[DFT-PBEsol] PtAg3Cu4 intermetallic (space group R3m, No. 160), (11-20) facet, 5.4 Å film: surface energy = 1.53 J m⁻²
[PET-MAD-S 1.6 (machine-learned potential)] Cs2SnI6 (space group Fm-3m), (111) surface, 7.0 Å film: surface energy = 0.07 J m⁻²
[MACE-MPA-0 (machine-learned potential)] PtS2 (space group Pa-3), (110) surface, 10.3 Å film: surface energy = 0.04 J m⁻²
[DFT-r2SCAN] Ga3PAs2 (space group Imm2, No. 44), (010) facet, 11.8 Å film: surface energy = 0.72 J m⁻²
[PBE+D3] β-Ge3N4 (space group P63/m), (0001) surface, 4.7 Å film (remark: doubtful: it includes the strain energy of another functional's geometry): surface energy = 2.12 J m⁻²
[DFT-PBE] arsenopyrite (FeAsS), (010) facet, 8.4 Å film (remark: doubtful: it includes the strain energy of another functional's geometry): surface energy = 1.17 J m⁻²
[AM05] zirconium titanium oxide ZrTiO4 (space group P21/m, No. 11), (010) facet, 3.8 Å film (remark: doubtful: it includes the strain energy of another functional's geometry): surface energy = 0.42 J m⁻²
[PET-MAD-S 1.6 (machine-learned potential)] B2NAs (space group C2/m, No. 12), (010) facet, 6.5 Å film: surface energy = 0.35 J m⁻²
[EAM (force field)] Fe2PtNi intermetallic (space group Pmmm, No. 47), (110) facet, 4.2 Å film: surface energy = 2.13 J m⁻²
[PET-OMat-S (machine-learned potential)] FeCo2 intermetallic (space group P-6m2, No. 187), (11-20) facet, 6.1 Å film: surface energy = 2.41 J m⁻²
[DFT-PBE] zirconium titanium carbide Zr2TiC3 (space group Immm, No. 71), (001) facet, 9.7 Å film: surface energy = 3.11 J m⁻²
[rev-vdW-DF2] hafnium niobium carbide Hf4NbC5 (space group I4/mmm, No. 139), (110) facet, 9.1 Å film (remark: doubtful: it includes the strain energy of another functional's geometry): surface energy = 2.02 J m⁻²
[PET-OMAD-S (machine-learned potential)] strontium calcium zinc phosphide SrCaZn4P4 (space group C2/m, No. 12), (010) facet, 8.0 Å film: surface energy = 0.80 J m⁻²
[PET-MAD-S 1.6 (machine-learned potential)] BaMg2 intermetallic (space group P63/mmc, No. 194), (10-10) facet, 11.2 Å film: surface energy = 0.47 J m⁻²
[DFT-PBEsol] wurtzite ZnO (space group P63mc), (10-10) surface, 11.2 Å film: surface energy = 1.00 J m⁻²
[PET-MAD-S 1.6 (machine-learned potential)] molybdenum boride MoB (space group I41/amd, No. 141), (110) facet, 5.5 Å film: surface energy = 2.84 J m⁻²
[DFT-r2SCAN] Ta2AsP (space group Imm2, No. 44), (100) facet, 8.4 Å film (remark: doubtful: it includes the strain energy of another functional's geometry): surface energy = 2.57 J m⁻²
[DFT-PBEsol] titanium palladium silicide TiPdSi2 (space group P21/m, No. 11), (010) facet, 3.5 Å film: surface energy = 1.56 J m⁻²
[DFT-PBE] sodium manganese fluoride NaMnF4 (space group P21/c, No. 14), (001) facet, 8.4 Å film: surface energy = 0.24 J m⁻²
[MS2] GeSiO4 (space group P21), (100) surface, 4.3 Å film (remark: doubtful: it includes the strain energy of another functional's geometry): surface energy = 0.46 J m⁻²
[PET-OMat-S (machine-learned potential)] NaBiSSe (space group R3m, No. 160), (11-20) facet, 6.1 Å film: surface energy = 0.53 J m⁻²
[DFT-PBE] LiMg2Ag intermetallic (space group Fm-3m, No. 225), (110) facet, 4.7 Å film: surface energy = 0.74 J m⁻²
[DFT (LDA)] Cd4ZnS3Se2 (space group Imm2), (100) surface, 6.2 Å film: surface energy = 0.52 J m⁻²
[DFT-PBEsol] CdO (space group Fm-3m), (110) surface, 10.0 Å film: surface energy = 1.35 J m⁻²; vs measured: CdO (Fm-3m): mean surface energy 0.5 J/m² (rough surface enthalpy from heat of dissolution of powder, heat of solution calorimetry)
[SevenNet-0 (machine-learned potential)] barium silver tin sulfide BaAg2SnS4 (space group I222, No. 23), (010) facet, 3.6 Å film: surface energy = 0.19 J m⁻²
[DFT-PBE] rubidium copper telluride RbCuTe (space group P4/nmm, No. 129), (100) facet, 4.7 Å film: surface energy = 0.13 J m⁻²
[DFT-r2SCAN] vanadium molybdenum germanide VMoGe4 (space group P21/m, No. 11), (010) facet, 5.2 Å film (remark: doubtful: it includes the strain energy of another functional's geometry): surface energy = 1.70 J m⁻²
[WC] tungsten arsenide WAs2 (space group C2/m, No. 12), (100) facet, 8.0 Å film (remark: doubtful: it includes the strain energy of another functional's geometry): surface energy = 1.45 J m⁻²
[CHGNet 0.3.0 (machine-learned potential)] NbWCN (space group Cm, No. 8), (010) facet, 4.4 Å film: surface energy = 1.84 J m⁻²
[PBEsol+D3] indium aluminum nitride InAlN2 (space group R3m, No. 160), (11-20) facet, 5.0 Å film (remark: doubtful: it includes the strain energy of another functional's geometry): surface energy = 1.97 J m⁻²
[DFT-PBE] sodium copper chloride NaCuCl2 (space group P3m1, No. 156), (11-20) facet, 8.1 Å film: surface energy = 0.00 J m⁻²
[vdW-DF-cx] IrPtSi2 (space group Pmn21), (100) surface, 5.3 Å film (remark: doubtful: it includes the strain energy of another functional's geometry): surface energy = 2.27 J m⁻²